Formula	Space group	System	Theory	Remark	Result
cubic NiSi2	Fm-3m, no. 225	free-standing (111) slab, 1.24 nm thick,, 12 atomic layers, both faces Si-terminated and cut 0.78 Å above the next Ni layer, with 8 Cl atoms/nm² adsorbed in an ordered layer on the top face, 300 K, current along [10-1], by projection on atomic spheres	r2SCAN meta-GGA	-	share of the ballistic conductance (on the adsorbed Cl) 3.0 %; share of the ballistic conductance (layer 1 from the top, Si) 4.4 %; share of the ballistic conductance (layer 2 from the top, Ni) 14.6 %; share of the ballistic conductance (layer 3 from the top, Si) 3.3 %; share of the ballistic conductance (layer 4 from the top, Si) 3.8 %; share of the ballistic conductance (layer 5 from the top, Ni) 14.0 %
NiSi	Pnma	free-standing 0.83 nm thick (010) film, 5 atomic layers, 300 K, current along [100], by projection on atomic spheres	r2SCAN meta-GGA	-	share of the ballistic conductance (layer 1 from the top, Ni/Si) 24.4 %; share of the ballistic conductance (layer 2 from the top, Ni/Si) 17.0 %; share of the ballistic conductance (layer 3 from the top, Ni/Si) 17.1 %; share of the ballistic conductance (layer 4 from the top, Ni/Si) 17.0 %; share of the ballistic conductance (layer 5 from the top, Ni/Si) 24.5 %
cubic Cu	Fm-3m, no. 225	free-standing (111) slab, 1.86 nm thick,, 9 atomic layers, 300 K, current along [10-1], by projection on atomic spheres	r2SCAN meta-GGA	-	share of the ballistic conductance (layer 1 from the top) 11.6 %; share of the ballistic conductance (layer 2 from the top) 10.7 %; share of the ballistic conductance (layer 3 from the top) 11.1 %; share of the ballistic conductance (layer 4 from the top) 11.0 %; share of the ballistic conductance (layer 5 from the top) 11.0 %
orthorhombic TiSi2	Fddd, no. 70	free-standing (111) slab, 1.24 nm thick,, with a the shortest axis and c the longest, 20 atomic layers, both faces Si-terminated and cut 0.28 Å above the next Si layer, 300 K, current along [1-10], by projection on atomic spheres	r2SCAN meta-GGA	partly reconstructed from the ideal cut	share of the ballistic conductance (layer 1 from the top, Si) 2.4 %; share of the ballistic conductance (layer 2 from the top, Si) 3.0 %; share of the ballistic conductance (layer 3 from the top, Si) 2.2 %; share of the ballistic conductance (layer 4 from the top, Ti) 13.7 %; share of the ballistic conductance (layer 5 from the top, Ti) 13.2 %; share of the ballistic conductance (layer 6 from the top, Si) 1.2 %
cubic CoSi2	Fm-3m, no. 225	free-standing (111) slab, 3.99 nm thick,, 39 atomic layers, both faces Si-terminated and cut 0.77 Å above the next Co layer, 300 K, current along [10-1], by projection on atomic spheres	r2SCAN meta-GGA	-	share of the ballistic conductance (layer 7 from the top, Si) 0.8 %; share of the ballistic conductance (layer 8 from the top, Co) 5.9 %; share of the ballistic conductance (layer 9 from the top, Si) 0.7 %; share of the ballistic conductance (layer 10 from the top, Si) 0.8 %; share of the ballistic conductance (layer 11 from the top, Co) 5.6 %; share of the ballistic conductance (layer 12 from the top, Si) 0.8 %
tetragonal CuAl2	I4/mcm, no. 140	free-standing (110) slab, 0.57 nm thick,, 5 atomic layers, both faces Al-terminated and cut 1.35 Å above the next Al layer, with 4.9 Cl atoms/nm² adsorbed in an ordered layer on the top face, 300 K, current along [001], by projection on atomic spheres	r2SCAN meta-GGA	-	share of the ballistic conductance (on the adsorbed Cl) 6.0 %; share of the ballistic conductance (layer 1 from the top, Al) 17.4 %; share of the ballistic conductance (layer 2 from the top, Al) 5.7 %; share of the ballistic conductance (layer 3 from the top, Cu) 41.9 %; share of the ballistic conductance (layer 4 from the top, Al) 8.2 %; share of the ballistic conductance (layer 5 from the top, Al) 20.8 %
RuAl	Pm-3m	free-standing 2.95 nm thick (110) film, 14 atomic layers, with 7.9 F atoms/nm² adsorbed in an ordered layer on the top face, 300 K, current along [001], by projection on atomic spheres	r2SCAN meta-GGA	magnetic here, unlike the bulk, perhaps spuriously; functionals differ widely on its moments	share of the ballistic conductance (layer 6 from the top, Al/Ru) 7.5 %; share of the ballistic conductance (layer 7 from the top, Al/Ru) 7.1 %; share of the ballistic conductance (layer 8 from the top, Al/Ru) 7.2 %; share of the ballistic conductance (layer 9 from the top, Al/Ru) 7.4 %; share of the ballistic conductance (layer 10 from the top, Al/Ru) 7.2 %; share of the ballistic conductance (layer 11 from the top, Al/Ru) 7.3 %
tetragonal MoSi2	I4/mmm, no. 139	free-standing (101) slab, 0.59 nm thick,, 6 atomic layers, both faces Si-terminated and cut 0.99 Å above the next Mo layer, 300 K, current along [010], by projection on atomic spheres	r2SCAN meta-GGA	-	share of the ballistic conductance (layer 1 from the top, Si) 8.0 %; share of the ballistic conductance (layer 2 from the top, Mo) 38.5 %; share of the ballistic conductance (layer 3 from the top, Si) 3.5 %
cubic Au	Fm-3m, no. 225	isolated [110] wire in vacuum, 1.33 nm in diameter,, 23 atoms per repeat, 300 K, current along the wire, by projection on atomic spheres	r2SCAN meta-GGA	-	share of the ballistic conductance (on the undercoordinated atoms) 63.0 %
cubic NiAl	Pm-3m, no. 221	free-standing (111) slab, 0.74 nm thick,, 9 atomic layers, both faces Al-terminated, with 7.1 F atoms/nm² adsorbed in an ordered layer on the top face, 300 K, current along [10-1], by projection on atomic spheres	r2SCAN meta-GGA	-	share of the ballistic conductance (on the adsorbed F) 1.0 %; share of the ballistic conductance (layer 1 from the top, Al) 1.9 %; share of the ballistic conductance (layer 2 from the top, Ni) 18.5 %; share of the ballistic conductance (layer 3 from the top, Al) 2.3 %; share of the ballistic conductance (layer 4 from the top, Ni) 22.9 %; share of the ballistic conductance (layer 5 from the top, Al) 1.8 %
tetragonal WSi2	I4/mmm, no. 139	isolated [100] wire in vacuum, 0.8 nm in diameter,, 12 atoms per repeat, as W4Si8, 300 K, current along the wire, by projection on atomic spheres	r2SCAN meta-GGA	very sensitive to the Fermi level	share of the ballistic conductance (on the undercoordinated atoms) 97.0 %
cubic Nb	Im-3m, no. 229	free-standing (111) slab, 0.67 nm thick,, 7 atomic layers, 300 K, current along [10-1], by projection on atomic spheres	r2SCAN meta-GGA	magnetic here, unlike the bulk, perhaps spuriously; functionals differ widely on its moments	share of the ballistic conductance (layer 1 from the top) 18.8 %; share of the ballistic conductance (layer 2 from the top) 17.7 %; share of the ballistic conductance (layer 3 from the top) 9.5 %; share of the ballistic conductance (layer 4 from the top) 8.2 %
cubic CoAl	Pm-3m, no. 221	free-standing (110) slab, 4.99 nm thick,, 25 atomic layers, 300 K, current along [001], by projection on atomic spheres	DFT (PBEsol)	-	share of the ballistic conductance (layer 1 from the top, Al/Co) 8.4 %; share of the ballistic conductance (layer 2 from the top, Al/Co) 4.4 %; share of the ballistic conductance (layer 3 from the top, Al/Co) 3.5 %; share of the ballistic conductance (layer 4 from the top, Al/Co) 3.2 %; share of the ballistic conductance (layer 5 from the top, Al/Co) 3.5 %; share of the ballistic conductance (layer 6 from the top, Al/Co) 3.5 %
cubic ZrN	Fm-3m, no. 225	isolated [110] wire in vacuum, 0.81 nm in diameter,, 14 atoms per repeat, as Zr7N7, 300 K, current along the wire, by projection on atomic spheres	r2SCAN meta-GGA	magnetic here, unlike the bulk, perhaps spuriously; a lower magnetic state may have been missed	share of the ballistic conductance (on the undercoordinated atoms) 75.0 %
orthorhombic TiSi	Pnma, no. 62	free-standing (100) slab, 1.3 nm thick,, 16 atomic layers, both faces Ti-terminated and cut 0.86 Å above the next Si layer, 300 K, current along [010], by projection on atomic spheres	r2SCAN meta-GGA	very sensitive to the Fermi level	share of the ballistic conductance (layer 7 from the top, Si) 0.5 %; share of the ballistic conductance (layer 8 from the top, Ti) 10.3 %
IrAl	Pm-3m	free-standing 1.06 nm thick (110) film, 5 atomic layers, with 7.9 O atoms/nm² adsorbed in an ordered layer on the top face, 300 K, current along [001], by projection on atomic spheres	r2SCAN meta-GGA	-	share of the ballistic conductance (on the adsorbed O) 4.7 %; share of the ballistic conductance (layer 1 from the top, Al/Ir) 26.1 %; share of the ballistic conductance (layer 2 from the top, Al/Ir) 18.2 %; share of the ballistic conductance (layer 3 from the top, Al/Ir) 11.7 %; share of the ballistic conductance (layer 4 from the top, Al/Ir) 15.7 %; share of the ballistic conductance (layer 5 from the top, Al/Ir) 23.6 %
cubic Co	Fm-3m, no. 225	free-standing (111) slab, 1.4 nm thick,, 7 atomic layers, 300 K, current along [10-1], by projection on atomic spheres	DFT (PBEsol)	-	share of the ballistic conductance (layer 1 from the top) 14.5 %; share of the ballistic conductance (layer 2 from the top) 11.8 %; share of the ballistic conductance (layer 3 from the top) 16.9 %; share of the ballistic conductance (layer 4 from the top) 13.6 %
cubic Al3Sc	Pm-3m, no. 221	free-standing (100) slab, 0.61 nm thick,, 3 atomic layers, both faces Al-terminated, with 6 N atoms/nm² adsorbed in an ordered layer on the top face, 300 K, current along [010], by projection on atomic spheres	r2SCAN meta-GGA	-	share of the ballistic conductance (on the adsorbed N) 13.1 %; share of the ballistic conductance (layer 1 from the top, Al) 15.6 %; share of the ballistic conductance (layer 2 from the top, Al/Sc) 54.8 %; share of the ballistic conductance (layer 3 from the top, Al) 16.5 %
hexagonal MoP	P-6m2, no. 187	free-standing (10-10) slab, 0.84 nm thick,, 6 atomic layers, unlike faces with the top one P-terminated, with 9.7 Cl atoms/nm² adsorbed in an ordered layer on the top face, 300 K, current along [0001], by projection on atomic spheres	r2SCAN meta-GGA	the adsorbed atoms are so close that they probably repel and overlap	share of the ballistic conductance (layer 6 from the top, Mo) 40.0 %
hexagonal Os	P6_3/mmc, no. 194	isolated [0001] wire in vacuum, 1.5 nm in diameter,, 54 atoms per repeat, 300 K, current along the wire, by projection on atomic spheres	r2SCAN meta-GGA	magnetic here, unlike the bulk, perhaps spuriously; functionals differ widely on its moments; the k-mesh may miscount a channel	share of the ballistic conductance (on the undercoordinated atoms) 59.0 %
TiN	Fm-3m	free-standing 0.64 nm thick (100) film, 3 atomic layers, with 5.6 N atoms/nm² adsorbed in an ordered layer on the top face, 300 K, current along [011], by projection on atomic spheres	r2SCAN meta-GGA	the adsorbed layer is unstable against desorbing as molecules	share of the ballistic conductance (on the adsorbed N) 1.6 %; share of the ballistic conductance (layer 1 from the top, Ti/N) 21.4 %; share of the ballistic conductance (layer 2 from the top, Ti/N) 40.5 %; share of the ballistic conductance (layer 3 from the top, Ti/N) 36.5 %
cubic RhAl	Pm-3m, no. 221	free-standing (100) slab, 3.13 nm thick,, 21 atomic layers, both faces Al-terminated, 300 K, current along [010], by projection on atomic spheres	r2SCAN meta-GGA	magnetic here, unlike the bulk, perhaps spuriously	share of the ballistic conductance (layer 7 from the top, Al) 0.6 %; share of the ballistic conductance (layer 8 from the top, Rh) 7.5 %; share of the ballistic conductance (layer 9 from the top, Al) 0.7 %; share of the ballistic conductance (layer 10 from the top, Rh) 7.5 %; share of the ballistic conductance (layer 11 from the top, Al) 0.6 %
cubic PtAl	P2_13, no. 198	free-standing (100) slab, 0.98 nm thick,, 8 atomic layers, both faces Al/Pt-terminated and cut 0.92 Å above the next Al/Pt layer, 300 K, current along the less conductive in-plane <100> axis, by projection on atomic spheres	r2SCAN meta-GGA	-	share of the ballistic conductance (layer 7 from the top, Al/Pt) 14.5 %; share of the ballistic conductance (layer 8 from the top, Al/Pt) 14.7 %
tetragonal TiAl	P4/mmm, no. 123	free-standing (001) slab, 1.02 nm thick,, indices of the four-atom cell, 5 atomic layers, both faces Al-terminated, 300 K, current along [1-10], by projection on atomic spheres	r2SCAN meta-GGA	-	share of the ballistic conductance (layer 1 from the top, Al) 4.7 %; share of the ballistic conductance (layer 2 from the top, Ti) 44.0 %; share of the ballistic conductance (layer 3 from the top, Al) 2.7 %
Al	Fm-3m	free-standing 1.83 nm thick (110) film, 13 atomic layers, 300 K, current along [1-10], by projection on atomic spheres	r2SCAN meta-GGA	-	share of the ballistic conductance (layer 1 from the top) 8.4 %; share of the ballistic conductance (layer 2 from the top) 7.8 %; share of the ballistic conductance (layer 3 from the top) 7.5 %; share of the ballistic conductance (layer 4 from the top) 7.6 %; share of the ballistic conductance (layer 5 from the top) 7.4 %; share of the ballistic conductance (layer 6 from the top) 7.7 %
hexagonal WC	P-6m2, no. 187	free-standing (11-20) slab, 1.75 nm thick,, 12 atomic layers, 300 K, current along [0001], by projection on atomic spheres	r2SCAN meta-GGA	magnetic here, unlike the bulk, perhaps spuriously; functionals differ widely on its moments	share of the ballistic conductance (layer 1 from the top, W/C) 19.7 %; share of the ballistic conductance (layer 2 from the top, W/C) 11.2 %; share of the ballistic conductance (layer 3 from the top, W/C) 8.5 %; share of the ballistic conductance (layer 4 from the top, W/C) 4.0 %; share of the ballistic conductance (layer 5 from the top, W/C) 3.6 %; share of the ballistic conductance (layer 6 from the top, W/C) 2.9 %
cubic Mo	Im-3m, no. 229	free-standing (110) slab, 2.9 nm thick,, 13 atomic layers, with 7.1 N atoms/nm² adsorbed in an ordered layer on the top face, 300 K, current along [1-1-1], by projection on atomic spheres	r2SCAN meta-GGA	-	share of the ballistic conductance (on the adsorbed N) 0.7 %; share of the ballistic conductance (layer 1 from the top) 9.1 %; share of the ballistic conductance (layer 2 from the top) 6.0 %; share of the ballistic conductance (layer 3 from the top) 6.1 %; share of the ballistic conductance (layer 4 from the top) 6.8 %; share of the ballistic conductance (layer 5 from the top) 7.2 %
Mo3Al	Pm-3n	free-standing 0.75 nm thick (111) film, 11 atomic layers, both faces Al-terminated, 300 K, current along [10-1], by projection on atomic spheres	r2SCAN meta-GGA	very sensitive to the Fermi level	share of the ballistic conductance (layer 1 from the top, Al) 1.1 %; share of the ballistic conductance (layer 2 from the top, Mo) 26.1 %; share of the ballistic conductance (layer 3 from the top, Al) 0.6 %; share of the ballistic conductance (layer 4 from the top, Mo) 13.3 %; share of the ballistic conductance (layer 5 from the top, Al) 0.2 %; share of the ballistic conductance (layer 6 from the top, Mo) 18.7 %
cubic RhSi	P2_13, no. 198	free-standing (111) slab, 0.81 nm thick,, 12 atomic layers, unlike faces with the top one Rh-terminated and cut 0.81 Å above the next Si layer, 300 K, current along [10-1], by projection on atomic spheres	r2SCAN meta-GGA	very sensitive to the Fermi level	share of the ballistic conductance (layer 7 from the top, Rh) 24.6 %; share of the ballistic conductance (layer 8 from the top, Si) 0.7 %; share of the ballistic conductance (layer 9 from the top, Rh) 9.6 %; share of the ballistic conductance (layer 10 from the top, Si) 3.9 %; share of the ballistic conductance (layer 11 from the top, Rh) 25.0 %; share of the ballistic conductance (layer 12 from the top, Si) 2.1 %
cubic Ta	Im-3m, no. 229	isolated [100] wire in vacuum, 1.06 nm in diameter,, 16 atoms per repeat, 300 K, current along the wire, by projection on atomic spheres	r2SCAN meta-GGA	magnetic here, unlike the bulk, perhaps spuriously; another spin state competes	share of the ballistic conductance (on the undercoordinated atoms) 84.0 %
hexagonal Pd2Si	P-62m, no. 189	free-standing (11-20) slab, 0.65 nm thick,, 10 atomic layers, unlike faces with the top one Pd-terminated and cut 0.44 Å above the next Pd layer, 300 K, current along [0001], by projection on atomic spheres	r2SCAN meta-GGA	-	share of the ballistic conductance (layer 7 from the top, Pd) 12.4 %; share of the ballistic conductance (layer 8 from the top, Pd) 9.0 %; share of the ballistic conductance (layer 9 from the top, Si) 8.2 %; share of the ballistic conductance (layer 10 from the top, Pd) 12.1 %
hexagonal Ru	P6_3/mmc, no. 194	free-standing (10-10) slab, 0.7 nm thick,, 6 atomic layers, both faces Ru-terminated and cut 0.78 Å above the next layer, with 8.7 O atoms/nm² adsorbed in an ordered layer on the top face, 300 K, current along [1-210], by projection on atomic spheres	r2SCAN meta-GGA	magnetic here, unlike the bulk, perhaps spuriously; functionals differ widely on its moments	share of the ballistic conductance (on the adsorbed O) 3.5 %; share of the ballistic conductance (layer 1 from the top) 19.4 %; share of the ballistic conductance (layer 2 from the top) 15.2 %; share of the ballistic conductance (layer 3 from the top) 15.6 %; share of the ballistic conductance (layer 4 from the top) 15.9 %; share of the ballistic conductance (layer 5 from the top) 13.6 %